Calculated properties

Formula; Symmetry; System; Theory; Remark; Result; lab value
trigonal NaMgCoH6; P3m1; -; r2SCAN; -; V/N 12.6 A^3/atom; -
pyrite-type SiP2; -; -; linear response in PBEsol; -; electron-phonon coupling constant λ 0.18; -
nordenskiöldine (CaSn(BO3)2); -; temperature: 300; Boltzmann equation in r²SCAN; -; "r²SCAN-calculated mean κph at 300 K 11.19 W/mK; r2SCAN BTE phonon thermal conductivity κph in the direction of poorest heat conduction at 300 K 7.44 W/mK; max-to-min anisotropy ratio of the phonon thermal conductivity at 300 K from r²SCAN BTE calculations 1.76; r2SCAN BTE mode-averaged phonon linewidth normalized by frequency at 300 K 1.3 %; Wigner coherence term as a fraction of the total lattice thermal conductivity at 300 K (r2SCAN, Boltzmann transport) 2 %"; -
rhombohedral RbLaO2; R-3m; -; r²SCAN, of the electrons alone, at long wavelengths; -; "refractive index (RI) 1.878; refractive index anisotropy (Δn) 0.152"; -
Chevrel phase InMo6Se8; -; -; r2SCAN; -; "RMS Fermi velocity vF,rms 1.50 10⁵ m/s; largest plasma frequency divided by the smallest 1.10"; -
tetragonal LiCa3NbN4; I41/a; -; r²SCAN with independent particles and HSE06's gap, at 589 nm; -; "birefringence Δn at 589 nm for a photon energy below the direct gap 0.100; refractive index at 589 nm (for photon energies below the direct gap) 2.37"; -
NaSnCl3; R3c; -; r2SCAN; -; "ρ_calc 2.73 g/cm^3; E_coh 3.17 eV per atom"; -
tetragonal KGaSe2; I4/mcm; -; HSE06; -; computed E_gap 3.00 eV; -
InGaS2; P-1; -; r²SCAN+rVV10; without LO-TO splitting; highest phonon wavenumber at q = 0 (without LO–TO splitting) 340 cm⁻¹; -
tetragonal Ra3Mg2Hg; P4/mmm; -; linear response in PBEsol; -; electron-phonon coupling constant λ 0.37; -
hexagonal LaTe; P63/mmc; -; r²SCAN+rVV10; -; "ρ_calc 6.42 g/cm^3; decomposition energy (negative if stable) 84 meV atom⁻¹; E_coh 5.12 eV per atom; DOS(EF) 0.63 per eV per atom"; LaTe (cubic, Fm-3m): density = 6.68 g/cm³ (theoretical density)
rhombohedral Zr3MoC4; R-3m; -; r2SCAN; -; V/N 12.3 A^3/atom; -
orthorhombic LiCuZn2; Pmma; -; r2SCAN; -; "ρ_calc 6.39 g/cm^3; E_coh 2.24 eV per atom; DOS(EF) 0.24 per eV per atom"; -
tetragonal LuSF; P4/nmm; -; r2SCAN; -; heat of formation -3.22 eV per atom; -
Cs2Sr2BiAs; P4mm; -; r2SCAN; -; ε_elec from r2SCAN 5.79; -
monoclinic SrV2O6; C2/m; -; r²SCAN+rVV10; -; net magnetization 0.00 μB/atom; -
rhombohedral ScTiB2C; R3m; -; r2SCAN; -; r2SCAN resistivity of a square wire of width 8 nm at 300 K 28.1 uOhm cm; -
CsCl-type OsAl; -; -; r2SCAN; -; "ρ_calc 13.40 g/cm^3; decomposition energy (negative if stable) 30 meV atom⁻¹; E_coh 6.30 eV per atom; DOS(EF) 0.62 per eV per atom"; density = 13.288 g/cm³ (X-ray)
monoclinic NiTi2S4; C2/m; -; r2SCAN; -; V/N 16.3 A^3/atom; -
triclinic K3Na3(NO2)Br5; P1; -; r2SCAN; -; heat of formation -1.61 eV per atom; -
Li3AlSb2; Ibam; -; r²SCAN+rVV10; -; V/N 21.6 A^3/atom; -
rhombohedral KLaS2; R-3m; -; HSE06; -; computed smallest valence-to-conduction band separation at the same k-point 3.79 eV; -
orthorhombic NaAl2B4; Immm; -; PBEsol; -; V/N 10.0 A^3/atom; -
tetragonal LaTc2Ga2C; P4/mmm; at: A; PBEsol, harmonic; -; "PBEsol frequency of the lowest zone-center optical mode (imaginary given as negative) 121 cm⁻¹; ω_max(Γ) (PBEsol, no NAC) 500 cm⁻¹; lowest phonon frequency at cell-doubling q-points (PBEsol, negative if imaginary) -77 cm⁻¹; PBEsol frequency of the most unstable phonon mode (negative, or 0 if no mode is unstable) -77 cm⁻¹; PBEsol highest phonon frequency ω_max 708 cm⁻¹; lowest PBEsol phonon frequency at the A point (negative if imaginary) -77 cm⁻¹"; -